Pb2SSe (space group P3m1)
functional: PBEsol+SOC
remark: doubtful: it includes the strain energy of another functional's geometry
formation enthalpy: -0.3 eV per atom

RuPt2NiGe4 (space group Pm)
functional: PET-OMat-S (machine-learned potential)
formation enthalpy: -0.4 eV per atom

La3AlO6 (space group R-3)
functional: vdW-DF-cx
remark: doubtful: it includes the strain energy of another functional's geometry
formation enthalpy: -3.4 eV per atom

Hg5S3Se2 (space group R3m)
functional: DFT (PBEsol)
formation enthalpy: -0.2 eV per atom

WVP2Cl2 (space group P-6m2)
functional: SevenNet-0 (machine-learned potential)
remark: doubtful: it includes the strain energy of another functional's geometry
formation enthalpy: -0.4 eV per atom

double perovskite strontium magnesium tungstate (space group I4/m)
functional: DFT (r2SCAN)
remark: doubtful: it includes the strain energy of another functional's geometry
formation enthalpy: -3.1 eV per atom

GaBSb2 (space group P-6m2)
functional: rVV10
formation enthalpy: 0.9 eV per atom

Zr2NS (space group R-3m)
functional: SevenNet-0 (machine-learned potential)
formation enthalpy: -1.6 eV per atom

InAl2P2As (space group Imm2)
functional: DFT (PBEsol)
formation enthalpy: -0.4 eV per atom

Ta2SiGe (space group Pmmm)
functional: DFT (PBE)
formation enthalpy: -0.1 eV per atom

PbFe2TiO6 (space group R3)
functional: revPBE
remark: doubtful: it includes the strain energy of another functional's geometry
formation enthalpy: -1.5 eV per atom

Hf2ZrTiO8 (space group Pmm2)
functional: DFT (PBEsol)
formation enthalpy: -3.4 eV per atom

Nb4CN3 (space group Pm)
functional: DFT (PBE)
formation enthalpy: -0.8 eV per atom

LiCo2Tl (space group P6_3/mmc)
functional: DFT (PBEsol)
formation enthalpy: 0.3 eV per atom

Ge4SSe2Te (space group Pm)
functional: DFT (r2SCAN)
remark: doubtful: it includes the strain energy of another functional's geometry
formation enthalpy: -0.1 eV per atom

Zn6B2C3O3 (space group Pmm2)
functional: DFT (PBE)
formation enthalpy: -0.1 eV per atom

Lu2Ru2GeSi (space group Pmn2_1)
functional: PET-OMAD-S (machine-learned potential)
formation enthalpy: -0.8 eV per atom

aluminum nitride (space group P-6m2), starting from the P-6m2 structure
functional: rVV10
formation enthalpy: -1.1 eV per atom
observed: AlN (hexagonal, P63mc): formation enthalpy -318.6 kJ/mol

GeZrO4 (space group P4/nbm)
functional: MACE-MPA-0 (machine-learned potential)
formation enthalpy: -2.6 eV per atom

PdAgCu2 (space group P4/mmm)
functional: DFT (PBEsol)
formation enthalpy: 0.0 eV per atom

TaSiC2 (space group P3m1)
functional: rev-vdW-DF2
formation enthalpy: -0.1 eV per atom

Pd4GeSi3 (space group Pm)
functional: DFT (PBE)
remark: doubtful: it includes the strain energy of another functional's geometry
formation enthalpy: -0.5 eV per atom

Pb2HfZrO6 (space group P4/mmm)
functional: DFT (PBE)
formation enthalpy: -2.5 eV per atom

Au4C2N3F3 (space group P-62m)
functional: r²SCAN+D4
remark: doubtful: it includes the strain energy of another functional's geometry
formation enthalpy: 0.5 eV per atom